{"formula": "diamond cubic Si", "sg": "Fd-3m", "case": "Al on Si's site next to S on Si's site, charge 0, spin 1/2, about Cs symmetry, nucleus: Si with 4 Si at 2.35 to 2.36 Å, 3.65 Å from the atom with the most spin, mean of 2 alike", "xc": "HSE06", "net spin on the atom (in its Voronoi cell) [electrons]": 0.028, "net s spin on the atom (in its PAW sphere) [electrons]": 0.004, "net p spin on the atom (in its PAW sphere) [electrons]": 0.004, "net d spin on the atom (in its PAW sphere) [electrons]": 0.002}